formula	symmetry	system	method	remark	result
amorphous phase of In-Ga-Zn-O with 2:1:3 cation stoichiometry	-	Ga atom (with a share of the trapped electrons; neighbours O at 1.88, 1.93 and 1.96 Å; nearest metal Zn at 2.65 Å; 1.74 Å from the defect) at an O vacancy holding one H (charge -1; as H on metal; the missing O was bonded to 1 In, 1 Ga and 1 Zn; nearest metals Zn at 1.7 Å, Ga at 1.7 Å, In at 2.3 Å, In at 2.8 Å and Zn at 3.2 Å)	r2SCAN ΔSCF	not checked against measurements; a learned potential made the glass; it may ionize in a larger cell; metals trap two of the electrons, and in HSE06 such forms are almost never as stable as charge +1; without the cell's charged background, about 0.2 eV higher per unit of positive charge	Ga 2p XPS binding energy shift vs. the mean over Ga atoms in the defect-free film -0.87 eV
a-Ga$_{2}$O$_{3}$	-	Ga atom (neighbours O at 1.90, 1.93, 2.04, 2.05, 2.10 and 2.12 Å; nearest metal Ga at 2.87 Å; 2.66 Å from the defect) at interstitial H (charge +1; as a hydroxyl; nearest metals Ga at 2.3 Å, Ga at 2.6 Å, Ga at 2.7 Å, Ga at 2.7 Å and Ga at 2.9 Å)	LAK ΔSCF on r2SCAN geometries	not checked against measurements; a learned potential made the glass; without the cell's charged background, about 0.2 eV higher per unit of positive charge	Ga 2p XPS binding energy shift vs. the mean over Ga atoms in the defect-free film 0.41 eV
amorphous In-Ga oxide (In:Ga = 1:2)	-	Ga atom (neighbours O at 1.77, 1.78 and 1.78 Å; nearest metal Ga at 2.88 Å; 2.45 Å from the defect) at an O vacancy (charge +2; the missing O was bonded to 3 Ga; nearest metals Ga at 2.1 Å, Ga at 2.4 Å, Ga at 2.5 Å, In at 3.2 Å and Ga at 3.3 Å)	r2SCAN ΔSCF	not checked against measurements; a learned potential made the glass; without the cell's charged background, about 0.2 eV higher per unit of positive charge	Ga 2p XPS binding energy shift vs. the mean over Ga atoms in the defect-free film 1.00 eV
a-In-Ga-O (cation ratio In:Ga = 1:5)	-	Ga atom (neighbours O at 1.85, 1.85, 1.87 and 1.87 Å; nearest metal Ga at 3.07 Å; 2.13 Å from the defect) at an O vacancy (charge +2; the missing O was bonded to 3 Ga; nearest metals Ga at 1.6 Å, Ga at 2.0 Å, Ga at 2.1 Å, In at 2.9 Å and Ga at 3.6 Å)	HSE06 ΔSCF on r2SCAN geometries	not checked against measurements; a learned potential made the glass; without the cell's charged background, about 0.2 eV higher per unit of positive charge	Ga 2p XPS binding energy shift vs. the mean over Ga atoms in the defect-free film 0.93 eV
amorphous InGaZnO$_{4}$ with an amorphous HfO$_{2}$ overlayer	-	Ga atom (bonded to 3 O at 1.91 to 2.00 Å and 1 In at 2.96 Å; 1.6 Å from the defect's centre; 6.6 Å into the amorphous InGaZnO4 from the other interface) at an O vacancy (charge 0; 6.5 Å into the amorphous InGaZnO4 from the interface) in a stack	PBEsol ΔSCF on HSE06 geometries	atoms' shifts narrowly missed their lab check; one small model of the interface	ΔE$_{B}$(Ga 2p) relative to the same atom in the defect-free system -0.42 eV; ΔE$_{B}$^initial(Ga 2p) vs. the same atom without the defect 0.28 eV; final-state contribution to the Ga 2p core-level shift relative to the same atom without the defect -0.70 eV
a-Ga-Zn-O (cation ratio Ga:Zn = 1:2)	-	Ga atom (with a share of the trapped electrons; neighbours O at 1.90, 1.91 and 1.93 Å; nearest metal Zn at 2.60 Å; 5.35 Å from the defect) at interstitial H (charge -1; as a hydroxyl; nearest metals Zn at 2.5 Å, Zn at 2.6 Å, Ga at 2.7 Å, Zn at 2.7 Å and Ga at 2.7 Å)	LAK ΔSCF on r2SCAN geometries	not checked against measurements; a learned potential made the glass; metals trap two of the electrons, and in HSE06 such forms are almost never as stable as charge +1; includes a lasting rearrangement of the glass; without the cell's charged background, about 0.2 eV higher per unit of positive charge	Ga 2p XPS binding energy shift vs. the mean over Ga atoms in the defect-free film -0.50 eV
fully strained Al$_{0.25}$Ga$_{0.75}$N epilayer on GaN(0001)	-	Ga atom (bonded to 3 N at 1.96 to 2.00 Å; 1.9 Å from the defect's centre; 3.5 Å into the Al0.25Ga0.75N from the interface at the N face (000-1) of GaN) at an N vacancy (charge 0; spin moment 1 μB; 4.1 Å into the Al0.25Ga0.75N from the interface at the N face (000-1) of GaN) in a stack	PBEsol ΔSCF on HSE06 geometries	atoms' shifts narrowly missed their lab check; one small model of the interface; the alloy is an ordered stand-in; the mean of any spin-split line	ΔE$_{B}$(Ga 2p) relative to the same atom in the defect-free system -0.29 eV
Si3N4 on the polar faces of GaN	-	Ga atom (bonded to 4 N at 1.94 to 1.97 Å; 3.6 Å from the defect's centre; 4.0 Å into the GaN from the interface at the N face (000-1) of GaN) at interstitial H (charge +1; 5.2 Å into the GaN from the interface at the N face (000-1) of GaN) in a stack	PBEsol ΔSCF on HSE06 geometries	atoms' shifts narrowly missed their lab check; one small model of the interface	Ga 2p CLS vs. the mean BE in the defect-free GaN interior 0.47 eV; Ga 2p core-level shift in the initial-state approximation, relative to the average for atoms inside the GaN in the absence of the defect 0.47 eV; total Ga 2p BE shift minus its initial-state part (ref. mean line inside defect-free GaN) 0.00 eV
amorphous phase of In-Ga-Zn-O with 1:1:2 cation stoichiometry	-	Ga atom (with a share of the trapped electrons; neighbours O at 1.84, 1.98 and 1.98 Å; nearest metal Ga at 2.48 Å; 1.42 Å from the defect) at an O vacancy with one H 2.1 Å away (charge -1; as H on metal; the missing O was bonded to 2 Ga and 1 Zn; the metals nearest to the vacant site are Ga at 1.4 Å, Ga at 1.4 Å, Zn at 2.1 Å, In at 3.1 Å and Zn at 3.1 Å)	r2SCAN ΔSCF	not checked against measurements; a learned potential made the glass; metals trap two of the electrons, and in HSE06 such forms are almost never as stable as charge +1; without the cell's charged background, about 0.2 eV higher per unit of positive charge	Ga 2p XPS binding energy shift vs. the mean over Ga atoms in the defect-free film -0.24 eV
SiO$_{2}$ on the polar planes of GaN	-	Ga atom (bonded to 4 N at 1.89 to 1.92 Å; 1.9 Å from the defect's centre; 1.5 Å into the GaN from the interface at the N face (000-1) of GaN) at an N dangling bond (backed by three Ga) (charge 0; spin moment 1 μB; 1.1 Å into the GaN from the interface at the N face (000-1) of GaN) in a stack	r2SCAN ΔSCF on HSE06 geometries	atoms' shifts narrowly missed their lab check; one small model of the interface; the mean of any spin-split line	Ga 2p CLS vs. the mean BE in the defect-free GaN interior -0.17 eV
a-In-Ga-O (cation ratio In:Ga = 1:1)	-	Ga atom (neighbours O at 1.85, 1.91 and 1.93 Å; H at 1.57 Å; nearest metal Ga at 3.00 Å; 1.57 Å from the defect) at an O vacancy holding one H (charge +1; as H on metal; the missing O was bonded to 1 In and 2 Ga; nearest metals Ga at 1.9 Å, In at 2.3 Å, Ga at 2.8 Å, In at 3.5 Å and In at 3.6 Å)	HSE06 ΔSCF on r2SCAN geometries	not checked against measurements; a learned potential made the glass; without the cell's charged background, about 0.2 eV higher per unit of positive charge	Ga 2p XPS binding energy shift vs. the mean over Ga atoms in the defect-free film -0.28 eV
rutile TiO$_{2}$	P4$_{2}$/mnm	Al substitutional on Ti neighboring a Ga substitutional on Ti, charge -2, atom: Ga with 6 O at 1.96 to 1.99 Å, part of the defect	HSE06 ΔSCF on r2SCAN geometries	such values missed their lab check, which had only other elements	Ga 2p core-level binding energy shift relative to substitutional Ga on the Ti site in charge state -1 -0.01 eV
zinc blende GaAs	-	As-on-Ga antisite defect neighboring a Be substitutional on Ga, charge +1, atom: Ga with 4 As at 2.44 to 2.51 Å, 4.1 Å from the defect	PBEsol ΔSCF on r2SCAN geometries	such values missed their lab check, which had only other elements; one k-point can split like atoms by about 0.3 eV	Ga 2p core-level shift relative to the perfect crystal 0.32 eV
Al$_{0.25}$Ga$_{0.75}$N(0001) with an overlayer of Al$_{2}$O$_{3}$	-	Ga atom (bonded to 1 H at 1.66 Å, 3 N at 1.97 to 2.04 Å and 1 O at 2.01 Å; bonded to the added H; 0.8 Å into the Al0.25Ga0.75N from the interface at the Ga face (0001) of Al0.25Ga0.75N) at interstitial H (charge -1; 0.3 Å into the amorphous Al2O3 from the interface at the Ga face (0001) of Al0.25Ga0.75N) in a stack	HSE06 ΔSCF	atoms' shifts narrowly missed their lab check; one small model of the interface; the glass has partly ordered	ΔE$_{B}$(Ga 2p) relative to the same atom in the defect-free system -0.80 eV
amorphous phase of In-Ga-Zn-O with 2:3:1 cation stoichiometry	-	nearest metal to an H on metal at an O vacancy holding two H (charge +2)	LAK ΔSCF on r2SCAN geometries	not checked against measurements; a learned potential made the glass; without the cell's charged background, about 0.2 eV higher per unit of positive charge; some sites include a lasting rearrangement of the glass	mean shift in Ga 2p core-electron binding energy (ΔCEBE) across 8 sites where the atom is gallium, measured from that element's average in the defect-free film 0.19 eV; Ga 2p CLS (min. of 8 Ga sites, site BE minus average Ga BE in the defect-free film) -0.18 eV; ΔBE(Ga 2p) relative to the Ga mean in the defect-free film (max of 8 Ga sites) 0.53 eV
model 2 of an amorphous SiO$_{2}$ film on amorphous InGaZnO$_{4}$	-	Ga atom (bonded to 4 O at 1.75 to 1.94 Å; 3.3 Å from the defect's centre; 4.8 Å into the amorphous InGaZnO4 from the interface) at an O vacancy with added H (charge +3; 2.4 Å into the amorphous InGaZnO4 from the interface) in a stack	HSE06 ΔSCF	atoms' shifts narrowly missed their lab check; one small model of the interface; includes a wider rearrangement of the stack; an unsure alignment; atoms move off their sites; the passivant doesn't stay bonded at the defect	ΔE$_{B}$(Ga 2p) relative to the same atom in the defect-free system 0.79 eV
Si$_{3}$N$_{4}$ on the polar planes of Al$_{0.25}$Ga$_{0.75}$N	-	Ga atom (bonded to 1 H at 1.90 Å and 4 N at 1.93 to 2.02 Å; bonded to the added H; 3.3 Å into the Al0.25Ga0.75N from the interface at the metal face (0001) of Al0.25Ga0.75N) at interstitial H (charge -1; 2.6 Å into the Al0.25Ga0.75N from the interface at the metal face (0001) of Al0.25Ga0.75N) in a stack	PBEsol ΔSCF on HSE06 geometries	atoms' shifts narrowly missed their lab check; one small model of the interface	Ga 2p CLS vs. the mean BE in the defect-free Al$_{0.25}$Ga$_{0.75}$N interior -0.80 eV; Ga 2p core-level shift in the initial-state approximation, relative to the average for atoms inside the Al$_{0.25}$Ga$_{0.75}$N in the absence of the defect -0.83 eV; total Ga 2p BE shift minus its initial-state part (ref. mean line inside defect-free Al$_{0.25}$Ga$_{0.75}$N) 0.03 eV
amorphous phase of In-Ga-Zn-O with 3:2:1 cation stoichiometry	-	Ga atom (with a share of the trapped electrons; neighbours O at 1.87, 1.93, 1.98 and 2.24 Å; nearest metal In at 2.58 Å; 1.64 Å from the defect) at an O vacancy (charge 0; the missing O was bonded to 1 In, 2 Ga and 1 Zn; nearest metals In at 1.6 Å, Ga at 1.6 Å, Ga at 2.7 Å, Zn at 3.1 Å and Ga at 3.2 Å)	LAK ΔSCF on r2SCAN geometries	not checked against measurements; a learned potential made the glass; the structure isn't a minimum in HSE06	Ga 2p XPS binding energy shift vs. the mean over Ga atoms in the defect-free film -0.70 eV
a-Ga-Zn-O (cation ratio Ga:Zn = 1:1)	-	Ga atom (neighbours O at 1.79, 1.83, 1.86 and 1.86 Å; nearest metal Ga at 3.11 Å), defect-free, quenched sample 6	LAK ΔSCF on r2SCAN geometries	not checked against measurements; a learned potential made the glass	Ga 2p XPS binding energy shift vs. the mean over Ga atoms in the defect-free film -0.22 eV
a-Ga-Zn-O (cation ratio Ga:Zn = 1:5)	-	Ga atom (neighbours O at 1.84, 1.86 and 1.87 Å; H at 1.62 Å; nearest metal Zn at 3.04 Å; 1.62 Å from the defect) at an O vacancy holding one H (charge -1; as H on metal; the missing O was bonded to 2 Ga and 1 Zn; nearest metals Ga at 1.6 Å, Zn at 2.0 Å, Ga at 2.9 Å, Zn at 3.0 Å and Zn at 3.3 Å)	LAK ΔSCF on r2SCAN geometries	not checked against measurements; a learned potential made the glass; metals trap two of the electrons, and in HSE06 such forms are almost never as stable as charge +1; without the cell's charged background, about 0.2 eV higher per unit of positive charge	Ga 2p XPS binding energy shift vs. the mean over Ga atoms in the defect-free film 0.47 eV
ordered Hf$_{0.5}$Zr$_{0.5}$O$_{2}$	Pc	Ga substitutional on Hf neighboring an Y substitutional on Zr, polar orthorhombic phase, Hf and Zr in alternate (001) planes, charge 0, atom: Ga with 6 O at 1.87 to 2.30 Å, part of the defect	PBEsol ΔSCF on r2SCAN geometries	such values missed their lab check, which had only other elements	Ga 2p core-level binding energy shift relative to substitutional Ga on the Hf site in charge state -1 0.30 eV
amorphous phase of In-Ga-Zn-O with 2:1:2 cation stoichiometry	-	Ga atom (with a share of the trapped electrons; neighbours O at 1.92, 1.94 and 1.97 Å; nearest metal Zn at 2.41 Å; 1.82 Å from the defect) at an O vacancy holding one H (charge -1; as H on metal; the missing O was bonded to 1 In, 1 Ga and 1 Zn; nearest metals Ga at 1.8 Å, Zn at 1.9 Å, Zn at 2.5 Å, In at 2.7 Å and Ga at 3.6 Å)	LAK ΔSCF on r2SCAN geometries	not checked against measurements; a learned potential made the glass; it may ionize in a larger cell; metals trap two of the electrons, and in HSE06 such forms are almost never as stable as charge +1; without the cell's charged background, about 0.2 eV higher per unit of positive charge	Ga 2p XPS binding energy shift vs. the mean over Ga atoms in the defect-free film -0.76 eV
non-crystalline InGaZnO$_{4}$ formed by cooling at 3 kelvin per picosecond	-	Ga atom (neighbours O at 1.82, 1.84, 1.88 and 1.88 Å; nearest metal Ga at 3.08 Å), defect-free, quenched sample 6	LAK ΔSCF on r2SCAN geometries	not checked against measurements; a learned potential made the glass	Ga 2p XPS binding energy shift vs. the mean over Ga atoms in the defect-free film 0.14 eV
amorphous phase of In-Ga-Zn-O with 1:4:1 cation stoichiometry	-	Ga atom (with a share of the trapped electrons; neighbours O at 1.87, 1.89 and 1.90 Å; nearest metal Ga at 2.59 Å; 1.54 Å from the defect) at an O vacancy (charge 0; the missing O was bonded to 2 Ga and 1 Zn; nearest metals Ga at 1.5 Å, Ga at 1.6 Å, Zn at 2.2 Å, Zn at 3.6 Å and Zn at 3.6 Å)	r2SCAN ΔSCF	not checked against measurements; a learned potential made the glass	Ga 2p XPS binding energy shift vs. the mean over Ga atoms in the defect-free film -0.31 eV